Computed values

| Compound | Symmetry | Case | Functional | Remark | Result |
|---|---|---|---|---|---|
| α-cristobalite SiO2(101) with 4.9 single silanols per nm² | - | band of the Si-O stretch of O bonded to Mo and Si (mixed with the Mo-O stretch of O bonded to Mo and Si; one mode per cell) at the reacting site after the step O-MoCl4* + H2O → O-MoCl3(OH)* + HCl (earlier: MoCl5 binds at O-H and loses Cl as HCl), 1.6 nm² cell | rev-vdW-DF2 | such values missed their lab check in r2SCAN+rVV10; the product may have lower forms | harmonic vibrational frequency 946 cm^-1 |
| monoclinic hafnia | - | Y<sub>Hf</sub>-Si<sub>Hf</sub> complex, in its lowest form at each charge | DD-r2SCAN | not checked against measurements | lowest eigenvalue of the elastic dipole tensor in charge state -1, with the Fermi level at the VBM (positive for lattice expansion) 6.9 eV; intermediate principal value of the elastic dipole tensor (positive = expansive) for charge state -1, Fermi level at the VBM 11.3 eV; largest eigenvalue of the defect force-dipole tensor at charge -1, with the Fermi level at the valence band edge (positive when the defect expands the lattice) 20.5 eV |
| B3 AlP | - | Bi on Al's site | r2SCAN | - | net atomic charge of Bi from Bader analysis, defect charge state +2 0.79 e; net atomic charge of Bi from Bader analysis, defect charge state +1 0.80 e; net atomic charge of Bi from Bader analysis, defect charge state 0 0.82 e |
| the reaction Ni(CO)2* → Ni(CO)* + CO* on Si-terminated NiSi2(111) precovered with 15.6 Ni per nm² | - | 1.15 nm² cell | harmonic transition-state theory on rev-vdW-DF2 | this method missed its lab check on clean surfaces' barriers | log10(k<sub>f</sub>/s⁻¹) at 200 °C 5.5; log10(k<sub>f</sub>/s⁻¹) at 300 °C 6.7; log10(k<sub>f</sub>/s⁻¹) at 400 °C 7.6; log10 of the backward rate constant in site⁻¹ s⁻¹ at 300 °C and unit coverages 8.2 |
| fluorinated bixbyite Y<sub>2</sub>O<sub>3</sub>(111) slab with 3.1 bridge-site F atoms per nm² of surface | - | O atom (in C5H7O2; bonded to C, and to Y of the surface) of reacted acetylacetone (enol) (split into C5H7O2 (on Y) and H (on O)), coverage 0.52 per nm² | PBEsol ΔSCF on r2SCAN+rVV10 geometries | not checked against measurements; other products may be lower | O 1s binding energy minus that of O bonded to C in gaseous acetylacetone -1.00 eV |
| ligand-exchange pathway from SnCl<sub>2</sub> + Ga(CH<sub>3</sub>)<sub>3</sub> to Sn(CH<sub>3</sub>)Cl + Ga(CH<sub>3</sub>)<sub>2</sub>Cl in the gas phase | - | - | ωB97X-D3(BJ) | - | length of the newly formed Sn–C bond in the first product 2.16 Å; first-product Mayer bond order for the newly created Sn–C bond 1.05; net atomic charge of Sn in the first product by Hirshfeld partitioning 0.42 e; interatomic distance R(Ga-Cl) of the newly created bond in the second product 2.17 Å; Mayer bond order of the new Ga-Cl bond in the second product 1.04; Hirshfeld charge of the gallium atom in the second product 0.53 e |
| theta-aluminum oxide | - | H<sub>i</sub>-Hf<sub>Al</sub> complex, in its lowest form at each charge | HSE06 | the pair may not be bound; not checked against measurements | change in charged-state formation energy at E<sub>F</sub> = VBM, q = +2, hydrostatic ΔV/V = -1.5% 281 meV; change in charged-state formation energy at E<sub>F</sub> = VBM, q = +2, hydrostatic ΔV/V = +1.5% -276 meV; formation enthalpy change of the defect in charge state +2 with -2% equibiaxial strain in the (001) plane, Fermi energy at the valence-band edge 560 meV; formation enthalpy change of the defect in charge state +2 with +2% equibiaxial strain in the (001) plane, Fermi energy at the valence-band edge -571 meV; strain-induced shift in formation energy for charge state q = +2 with E<sub>F</sub> at the valence band maximum, uniaxial stress along [100], ε = -1% 71 meV; strain-induced shift in formation energy for charge state q = +2 with E<sub>F</sub> at the valence band maximum, uniaxial stress along [100], ε = +1% -73 meV |
| amorphous InGaZnO<sub>4</sub> (a-InGaZnO<sub>4</sub>) | - | O atom (neighbours Ga at 1.83 Å (which has 3 O), Ga at 1.92 Å (5 O), In at 2.17 Å (5 O); 2.92 Å from the defect) at an O vacancy holding one H (charge 0; as H on metal; the missing O was bonded to 1 Ga and 3 Zn; nearest metals Zn at 1.7 Å, Zn at 1.9 Å, Ga at 2.1 Å, Zn at 2.2 Å and In at 3.4 Å) | HSE06 on r2SCAN geometries | not checked against measurements; a learned potential made the glass; it may ionize in a larger cell; this form is never the stable one in HSE06 | ¹⁷O Fermi contact term -40.9 MHz; ¹⁷O hyperfine principal value (smallest in magnitude) -34.8 MHz; ¹⁷O HFC tensor principal value of intermediate magnitude -35.1 MHz; largest-magnitude ¹⁷O A-tensor principal component -52.8 MHz |
| dissociation of adsorbed BH<sub>3</sub> into adsorbed BH<sub>2</sub> and H on O-precovered Ru(0001) (11.8 O atoms per nm²) | - | 1.02 nm² cell | harmonic transition-state theory on RPBE//rev-vdW-DF2 | - | log10(k<sub>f</sub>/s⁻¹) at 200 °C 11.9; log10(k<sub>f</sub>/s⁻¹) at 300 °C 12.1; log10(k<sub>f</sub>/s⁻¹) at 400 °C 12.3; log10 of the backward rate constant in site⁻¹ s⁻¹ at 300 °C and unit coverages 11.5 |
| unsupported (0001) nanosheet of 2 cation layers taken from the wurtzite polymorph of AlN (P6_3mc) | - | 2×2 cell, with 3 × (OH⁻ added on the positive face and H⁺ added on the negative face) per 33 Å² cell | r2SCAN+rVV10 | not checked against measurements; it may have no barrier to the lower form; rough, as the bare film leaves this phase; only metastable | H<sub>2</sub>O adsorption energy per pair of charges placed on the faces, relative to the clean slab (negative if exothermic) -2.025 eV |
| titanium disilicide (TiSi<sub>2</sub>) | Cmcm | Mn<sub>Si</sub> defect, the lowest of the inequivalent sites, rich limits set by the pure elements or spontaneous vacancies, ignoring other compounds | PBEsol on r2SCAN geometries | not checked against measurements | heat of solution of bulk manganese at the Ti-rich limit -0.13 eV; heat of solution of bulk manganese at the Si-rich limit 0.87 eV |
| nitrogen incorporated in place of oxygen in an amorphous Ga-Zn-O network (Ga-to-Zn ratio of 1 to 1) | - | at an O site originally bonded to Ga at 1.85 Å, Ga at 1.89 Å, Zn at 1.97 Å, Fermi level at the conduction band minimum, against ½N2 and ½O2 | HISS | a learned potential made the glass; not checked against measurements, and a related check on crystals missed; one site in one model; includes a lasting rearrangement of the glass | E<sub>form</sub>, charge state -1 2.89 eV |
| slab of Si(110) whose top-layer atoms are each capped with one F | - | etch step (*Si)SiF3 + H2O(g) → *SiH + SiF3(OH)(g) (H2O breaking the last Si-Si back bond; once the site has reacted with 2 F2), 1.25 nm² cell | rev-vdW-DF2//r2SCAN+rVV10 | r2SCAN+rVV10 missed its lab check on barriers | barrier height ΔE‡ above the adsorbed pre-reaction complex 0.86 eV; E<sub>TS</sub> (relative to separated reactants) 0.65 eV |
| ferroelectric o-phase (Pca21) HfO<sub>2</sub> (001) layer between two grounded Rh (110) contacts | - | 8 cation planes thick, fcc Rh strained to fit the film, abrupt single-domain model, polarization counted from cubic fluorite, polarized from bottom to top, with one O moved from the film's outermost layer into the electrode at the top interface, one per 79 Å², neutral cell, planes counted from the interface that the polarization points away from | r2SCAN+rVV10 | not checked against measurements | DOS at the Fermi level in cation layer 1 0.053 per eV per cation; DOS at the Fermi level in cation layer 2 0.0047 per eV per cation; DOS at the Fermi level in cation layer 3 0.00024 per eV per cation; DOS at the Fermi level in cation layer 4 2e-05 per eV per cation; DOS at the Fermi level in cation layer 5 4.4e-05 per eV per cation; DOS at the Fermi level in cation layer 6 0.00050 per eV per cation |
| TS1 of aqueous Si-N scission by H<sub>2</sub>PO<sub>4</sub>⁻ (silicon nitride modeled as the cluster Si(NH<sub>2</sub>)(OH)<sub>2</sub>-N(SiH<sub>3</sub>)<sub>2</sub>) | - | 3 further explicit waters, etchant at 1 mol/L, associative path; at this point: Si-O forms | B3LYP-D4/C-PCM | - | Si–N(leaving group) distance 1.713 Å; magnitude of the imaginary vibrational frequency 107 cm^-1; Si-O distance (forming bond) 2.529 Å; ∠(incoming group···central atom–leaving group) 88 degrees |
| amorphous Ga<sub>2</sub>O<sub>3</sub> (a-Ga<sub>2</sub>O<sub>3</sub>) | - | O atom (bonded to 3 Ga; 3.63 Å from the defect) at an O vacancy holding two H (charge +2; as one H on metal and a hydroxyl; the missing O was bonded to 3 Ga; nearest metals Ga at 1.9 Å, Ga at 2.3 Å, Ga at 2.5 Å, Ga at 2.7 Å and Ga at 2.9 Å) | HSE06 on r2SCAN geometries | such values missed their lab check; a learned potential made the glass | ¹⁷O quadrupole coupling C_Q (eQV_zz/h) 6.08 MHz |